First-principles data

DFT (r2SCAN) run on rhombohedral MgGeP (R3̄m) finished: EFG Vzz (Mg) = 2.83 ×10²¹ V/m², EFG asymmetry parameter η at the Mg site = 0.00, Mg quadrupolar coupling constant CQ (absolute value) = 13.6 MHz, highest NQR transition frequency for Mg = 4.09 MHz, EFG Vzz (Ge) = -0.11 ×10²¹ V/m², EFG asymmetry parameter η at the Ge site = 0.00
DFT (r2SCAN) run on tetragonal MgHf₂Cu₂ (P4/mbm) finished: spectral width of the hyperbolic regime = 0.00 eV, average interband ε₂ between 800 and 2500 nm = 41
DFT (r2SCAN) run on monoclinic K₂TlF₃ (C2/m) finished: EFG Vzz (Tl) = -0.38 ×10²¹ V/m², EFG asymmetry parameter η at the Tl site = 0.40
DFT (r2SCAN) run on orthorhombic Mg₂Ni₂Sn (Immm) finished: ħω_p = 5.10 eV, rms band velocity at the Fermi level = 6.26 ×10⁵ m/s, resistivity–mean free path product (ρλ) = 12.7 ×10⁻¹⁶ Ω m², minimum plasma frequency = 3.98 eV, maximum Drude plasma frequency = 6.62 eV, electrical resistivity times electron mean free path (ρ·λ) for transport along the best axis = 7.99 ×10⁻¹⁶ Ω m²